Simulation summary

CuSnO3 in R-3 by SevenNet-0 (machine-learned potential) => volume per atom 11.7 A^3/atom
HfNbCoGe2 in C2/m, +1% biaxial strain in the (001) plane by DFT (PBEsol) => mean density of states in a window of roughly ±0.2 eV centred on EF 0.575 states/eV per atom, strain energy per atom 2.756 meV per atom, direction-averaged in-plane stress σip (positive for tension) 2.910 GPa
LiPt3 in Pm-3m by GW (G0W0@PBEsol) => mean density of states in a window of roughly ±0.2 eV centred on EF 0.536 states/eV per atom
In4N2PAs in Pmm2, at 3 GPa by HSE06 hybrid DFT => calculated bandgap 0.00 eV
Ti2CuAl2 in I4mm by vdW-DF3-opt1 => mean density of states in a window of roughly ±0.2 eV centred on EF 0.669 states/eV per atom
TaZrSe2 in P6_3/mmc by HISS => volume per atom 21.7 A^3/atom
Cd3MgS2Te2 in Pmm2, +0.8% biaxial strain in the (100) plane by MS2 => CBM effective mass 0.14 m0
Cd5ZnSe5Te in P3 by PET-OMat-S (machine-learned potential) => incompressibility 44 GPa
Hf2NbMo3 in R-3m, under biaxial strain of -2% in the (0001) plane by r2SCAN meta-GGA => mean density of states in a window of roughly ±0.2 eV centred on EF 0.558 states/eV per atom, strain energy per atom 15.44 meV per atom, direction-averaged in-plane stress σip (positive for tension) -6.807 GPa
FeTe in P63/mmc by rSCAN => mean density of states in a window of roughly ±0.2 eV centred on EF 0.846 states/eV per atom, avg. Fermi velocity vF 3.614 10⁵ m/s, spin polarization around the Fermi energy -41.70 %, highest spin moment of any atom 2.812 μB; vs expt.: FeTe (P4/nmm): ordered moment = 2 μB (for Fe)
ordered ZrAuAl1.5Ga0.5 in Fmmm by PET-MAD-S 1.6 (machine-learned potential) => volume per atom 17.2 A^3/atom
Fr4CdP2 in R-3m by DFT (PBEsol) => incompressibility 14 GPa
La4Al2O in I4/mmm by r2SCAN meta-GGA => volume per atom 28.9 A^3/atom
ordered In0.25Al0.125Ga0.625P0.75As0.25 in Pm by HSE06 hybrid DFT => calculated bandgap 1.72 eV
Fe3Pb in P4mm by mBEEF (remark: not the ground state) => mean density of states in a window of roughly ±0.4 eV centred on EF 0.808 states/eV per atom, highest spin moment of any atom 2.896 μB
ZrTiV3Ni in R3m by PET-OMat-S (machine-learned potential) => wavenumber of the lowest-lying optical phonon at the Brillouin zone centre (negative if imaginary) 132.6 1/cm
ordered TiW0.5Mo0.5Cr in C2/m by r2SCAN meta-GGA => mass per unit volume 8.786 g/cm3, average nearest-neighbor distance ⟨dNN⟩ 2.631 Å, unit-cell parameter a 8.741 Å, unit-cell parameter b 4.925 Å, lattice parameter c 5.201 Å, ∠(a, c) of the conventional cell 125.9 °
NbP in Pnma by PBEsol+DMFT => maximum PM-phase persistent d-shell moment 0.066 μB, max. instantaneous d moment 1.713 μB, quasiparticle mass enhancement 1.085
Ga4AlP5 in I-4m2, at 3 GPa by CHGNet 0.3.0 (machine-learned potential) => volume per atom 20.1 A^3/atom
Pt10PbGe in Pmmm, at the lattice parameters of Pt10SnPb by DFT (PBEsol) => incompressibility 208 GPa
PdO2F5 in P1 by r²SCAN+D3(BJ) => mean density of states in a window of roughly ±0.2 eV centred on EF 0.674 states/eV per atom
YZrCo2 in P4/mmm by MS0 (remark: doubtful: it includes the strain energy of another functional's geometry) => ΔHf -0.42 eV per atom
In2NiFeF7 in Imm2 by r2SCAN meta-GGA => highest spin moment of any atom 4.220 μB
YSc2S3 in P-3m1 by r2SCAN meta-GGA => ΔHf -2.16 eV per atom
MnO in R-3m, -3.6% biaxial (0001) strain at constant perpendicular cell length by rigid-ion Morse (force field) (remark: doubtful) => strain energy per atom 30.00 meV per atom, direction-averaged in-plane stress σip (positive for tension) -13.28 GPa
FeAl2B2 in P4/mbm by DFT (PBEsol) => wavenumber of the lowest-lying optical phonon at the Brillouin zone centre (negative if imaginary) 211.1 1/cm
double perovskite Sr2AlTaO6 in Fm-3m, under biaxial strain of +1.5% in the (110) plane by DFT (PBEsol) => CBM effective mass 0.78 m0
InAuSn in I4/mmm by MACE-MPA-0 (machine-learned potential) => volume per atom 24.2 A^3/atom
Pb2ZnWO6 in I4/m by DFT (PBEsol) => volume per atom 12.6 A^3/atom
InGaS3 in R3m by r²SCAN+D3(BJ) => ΔHf -0.73 eV per atom
Fe7Ge in I4/mmm by PBEsol+DMFT => maximum PM-phase persistent d-shell moment 1.817 μB, max. instantaneous d moment 2.421 μB, quasiparticle mass enhancement 4.176
U3Si in I4/mmm, initial symmetry C2/m by DFT (PBEsol) => mean density of states in a window of roughly ±0.2 eV centred on EF 2.083 states/eV per atom, total energy with respect to the Fmmm structure 0.000 meV per atom